Computed values

crystal; space group; system; functional; remark; result
HfO2; Pca21; interstitial H next to interstitial O, charge +1, at a 3-fold site of O, C1 symmetry, local vibrational mode: the 3rd highest of 4, a bend or wag of H across its bond to O; r2SCAN; the structure may be metastable in r2SCAN; "wave number within the harmonic approximation 964 1/cm; ω_harm (¹⁶O→¹⁸O, one O at 0.97 Å from defect H) 961 1/cm"
bixbyite In2O3(111) hydroxylated to 3.4 bridging OH groups per nm²; -; band of the bend of OH bonded to two In (one mode per cell) at the reacting site before the step O-H* + MoO2Cl2 → O-MoO2Cl* + HCl, supercell cross-section 1.8 nm²; r²SCAN+rVV10; such values missed their lab check in r2SCAN+rVV10; "wave number (harmonic) 757 1/cm; harmonic freq. (deuterated, H → D) 567 1/cm"
gaseous HfO2; -; name: hafnium dioxide; ωB97X-D3(BJ); -; "harmonic normal-mode frequency no. 1 of 3 counted from the lowest 289 1/cm; harmonic normal-mode frequency no. 2 of 3 counted from the lowest 859 1/cm; harmonic normal-mode frequency no. 3 of 3 counted from the lowest 944 1/cm"
clean Si(111)-2×2 with adatoms; -; band of the antisymmetric P-H stretch of PH2 bonded to Si (one mode per cell) at the reacting site after the step PH3(g) → PH2* + H* (at an adatom and the nearest rest atom (bare Si and bare Si)), supercell cross-section 1.5 nm²; r²SCAN+rVV10; the product may have lower forms; "wave number (harmonic) 2360 1/cm; anharmonic wavenumber estimated from a Morse potential 2268 1/cm; harmonic freq. (deuterated, H → D) 1697 1/cm"
(10-10) surface of AlN with one OH group bonded to each outermost aluminum and one hydrogen atom to each outermost nitrogen; -; band of the torsion of OH bonded to Al (6 modes per cell), supercell cross-section 0.9 nm²; rev-vdW-DF2; less sure, as it couples to atoms that were held; harmonic vibrational frequency (intensity-weighted average) 506 1/cm
α-cristobalite SiO2(101) with 2.4 OSiMe3 and 2.4 OH per nm²; -; "band of the symmetric Si-C stretch of CH3 bonded to Si (mixed with the motion of the slab's own bonds; 4 modes per cell), 1.6 nm² cell"; rev-vdW-DF2; "such values missed their lab check in r2SCAN+rVV10; one of several forms of this termination; less sure, as it couples to atoms that were held"; harmonic vibrational frequency (intensity-weighted average) 582 1/cm
otherwise H-covered Ge(110); -; band of the Ge-Si stretch of SiH3 bonded to Ge (one mode per cell) at the reacting site before the step SiH3* → SiH* + H2(g) (at two bonded surface atoms (Ge-SiH3 and Ge-H)), 1.4 nm² cell; r²SCAN+rVV10; -; "wave number (harmonic) 339 1/cm; harmonic freq. (deuterated, H → D) 327 1/cm"
diamond (carbon); -; H_i-C_i, charge -1, Cs symmetry, local vibrational mode: the 2nd highest of 7 found about its light atoms; HSE06 at r²SCAN's lattice; -; wave number within the harmonic approximation 1892 1/cm
4H-silicon carbide; P6_3mc, No. 186; V_C-Si_C, 4H polytype, charge 0, C1 symmetry, local vibrational mode: the 2nd highest of 2, in a phonon gap; HSE06 at r²SCAN's lattice; its lab check passed, but had no case like this; wave number within the harmonic approximation 652 1/cm
wurtzite gallium nitride; P6_3mc, No. 186; F_i, charge +1, C1 symmetry, local vibrational mode: the 2nd highest of 2, in a phonon gap; RPBE at r²SCAN's lattice; its lab check passed, but had no case like this; wave number within the harmonic approximation 406 1/cm
ZB gallium arsenide; -; O_As-As_Ga, charge -1, Cs symmetry, local vibrational mode: the highest of 2, an asymmetric Ga-O-Ga stretch; PBEsol at r²SCAN's lattice; may depend on the cell's size and k-points; wave number within the harmonic approximation 533 1/cm
β-silicon nitride; -; C_i, charge +4, Cs symmetry, local vibrational mode: the highest of 2, mainly a stretch of N-C; r2SCAN; -; "wave number within the harmonic approximation 1443 1/cm; harmonic vibrational wavenumber after ¹²C → ¹³C isotopic substitution of the defect's C 1406 1/cm; ν̃_harm (¹⁴N → ¹⁵N at an N 1.33 Å from the defect C) 1431 1/cm"
wurtzite beryllium oxide; -; H_i, charge +1, C3v symmetry, local vibrational mode: the only one, mainly a stretch of O-H; PBEsol at r²SCAN's lattice; -; wave number within the harmonic approximation 3682 1/cm
monoclinic gallium oxide; -; O_i-H_i, charge -1, C1 but nearly Cs symmetry, local vibrational mode: the 2nd highest of 5, a bend or wag of H across its bond to O; r2SCAN; -; wave number within the harmonic approximation 1113 1/cm
pristine W(110); -; "band of the up-and-down vibration of H bonded to three W (mixed with the in-plane vibration of H bonded to three W; one mode per cell) at the reacting site before the step Cl* + H* → HCl (earlier: HCl dissociates at a bond to H), supercell cross-section 1.1 nm²"; rev-vdW-DF2; such values missed their lab check in r2SCAN+rVV10; wave number (harmonic) 1216 1/cm
Si2N2O; Cmc21; vacancy of N next to interstitial H, charge -2, C1 symmetry, local vibrational mode: the only one, mainly a stretch of Si-H; r2SCAN; -; "wave number within the harmonic approximation 1794 1/cm; harmonic frequency with the defect's H replaced by D 1286 1/cm"
monoclinic zirconia; -; O_i-H_i, charge +1, at a 3-fold site of O, C1 symmetry, local vibrational mode: the 3rd highest of 3, a bend or wag of H across its bond to O; RPBE at r²SCAN's lattice; -; wave number within the harmonic approximation 857 1/cm
hydroxylated α-Al2O3(0001), with 15.3 bridging OH per nm²; -; "band of the antisymmetric Mo-O stretch of O bonded to two Al and Mo (mixed with the bend of OH bonded to two Al; skeletal bend at Al bonded to six O; one mode per cell) at the reacting site after the step O-H* + O-MoF5* → (O)2MoF4* + HF (earlier: MoF6 binds at O-H and loses F as HF), 1.4 nm² cell"; PBEsol; "such values missed their lab check in r2SCAN+rVV10; the product may have lower forms; less sure, as it couples to atoms that were held"; wave number (harmonic) 722 1/cm
gaseous MnOBr⁻; -; sextet, anion of: bromooxomanganese; ωB97X-D3(BJ); -; "harmonic normal-mode frequency no. 1 of 4 counted from the lowest 108 1/cm; harmonic normal-mode frequency no. 2 of 4 counted from the lowest 110 1/cm; harmonic normal-mode frequency no. 3 of 4 counted from the lowest 231 1/cm; harmonic normal-mode frequency no. 4 of 4 counted from the lowest 830 1/cm"
clean Si0.5Ge0.5(001)-2×1; -; band of the scissor of AsH2 bonded to Si (one mode per cell) at the reacting site after the step AsH3(g) → AsH2* + H* (at the two atoms of one dimer (bare Si and bare Si)), supercell cross-section 2.5 nm²; r²SCAN+rVV10; the product may have lower forms; "wave number (harmonic) 970 1/cm; harmonic freq. (deuterated, H → D) 690 1/cm"